First-principles data

WSTe, nanosheet, parallel bilayer, S-on-Te stacking | HSE06@PBE (remark: doubtful) | IP 3.31 eV
Sb$_2$S$_2$Te, nanosheet, bilayer, one layer rotated by 180°, S directly above S | r2SCAN+rVV10 | IP 5.97 eV
Sb$_2$SSe$_2$, nanosheet | HSE06+D3 | IP 5.76 eV
SrH2S2, sheet | PBEsol+D3(BJ) | IP 5.22 eV
PbAt2, sheet, two layers, parallel, At over Pb | r2SCAN+rVV10 | IP 5.99 eV
LuOBr, sheet, two layers, parallel, Br over Br | DFT-LDA | IP 7.27 eV
ZrSeHI, sheet, two layers, turned 180°, Se over I | HSE06+D3 (remark: doubtful) | IP 3.23 eV
Pb2Bi2S5, sheet, two layers, turned 180°, S over a deeper S | DFT-LDA | IP 6.21 eV
Mg$_2$Ga$_2$S$_5$, nanosheet, parallel bilayer, S-on-Ga stacking | DFT-LDA | IP 5.63 eV
Ga2TeSe, sheet, two layers, turned 180°, Se over Te | rev-vdW-DF2 (remark: doubtful) | IP 4.93 eV
Po$_2$Bi$_2$S, nanosheet, bilayer, one layer rotated by 180°, Po directly above Po | HSE12 | IP 5.19 eV
CaTlSCl, nanosheet, parallel bilayer, Tl-on-Cl stacking | rev-vdW-DF2 (remark: doubtful) | IP 7.15 eV